Simulation summary

Within DFT (r2SCAN), NiPdP in P-62m is found to have a formation enthalpy of -0.47 eV per atom.

orthorhombic RbH2I in Pmmn, orthorhombic was studied in r2SCAN+rVV10, where its formation enthalpy equals -0.83 eV per atom.